We ran PBEsol on ordered Mg₀.₅Hg₀.₅PbSe₂ [I-42m] and found that its density is 6.041 g/cm³, its ⟨d_NN⟩ is 2.688 Å, its length of lattice vector a is 6.311 Å, its c lattice constant is 13.18 Å and its average distance from Pb to its 4 nearest neighbors is 2.921 Å.

When Sr incorporated on the Ba sublattice (Sr_Ba) (6-fold site) in Ba₈AuN₂ [C2/m] (4.17% Sr-doped) is calculated with AM05, the density of states within about 0.4 eV of the Fermi energy is 0.575 states/eV per atom.

When the (010) surface of AgZnGaTe₃ [Cm] (8.7 Å thick film) is calculated with mTASK, the E_vac − E_CBM is 2.95 eV.

When HfTa₂Nb₂C₅ [C2/m] is calculated with MGGAC, the calculated electronic band gap is 0.00 eV.

We ran r²SCAN+SOC on neutral Au on the Mg site (Au_Mg) in SrMg₂YAu₄ [R-3m] (32-site supercell) and found that its density of states within about 0.4 eV of the Fermi energy is 0.441 states/eV per atom.

We ran PBEsol on ordered MnAlSi₀.₅Ge₀.₅ [Imma] and found that its total magnetic moment per atom is 0.53 μ_B/atom.

When Ca₃Pd₂Ag [P4/mmm] is calculated with PBEsol, the V/N is 22.0 Å^3/atom.

When the (100) surface of HfGeO₄ [P-42₁m] (6.9 Å thick film) is calculated with r2SCAN, the ionization energy is 7.90 eV.

When KNCO [R3m] is calculated with HSE06, the V/N is 20.4 Å^3/atom.

We ran HISS on the (110) surface of LaTa₂Fe₃ [P4/mmm] (8.6 Å thick film) and found that its total magnetic moment per atom is 0.79 μ_B/atom.

We ran r2SCAN on a 2D sheet of Sc₂BiSbTe₆ (remark: doubtful) and found that its ionization energy is 6.09 eV.

When Ti₄C₂SnPb [P2/m] is calculated with r2SCAN, the average distance from Sn to its 12 nearest neighbors is 3.112 Å and the average distance from Pb to its 12 nearest neighbors is 3.116 Å.

We ran PBEsol on a slab model of the (0001) surface of CoNi₃Cu₂ (thickness ~12 Å, Pd replacing the outermost Ni atoms) and found that its total magnetic moment per atom is 0.46 μ_B/atom.

When In incorporated on the Ga sublattice (In_Ga) in Mn₃GaN [Pm-3m] (site fraction 1/7) is calculated with PBEsol, the length of lattice vector a is 3.737 Å, the average distance from the impurity site to the 12 nearest atoms is 2.696 Å and the relative change in volume per atom is 1.178 %.

We ran HSE06 on H substituting for O (4-fold site) in fergusonite YNbO4 [C2/c] (1 in 16) and found that its substitutional energy is 5.26 eV.

We ran r2SCAN on a neutral Ir vacancy (site 1 of 2) in CrIr2Rh [I-4m2] (32-atom cell, from the pure elements) and found that its energy of formation is 2.22 eV.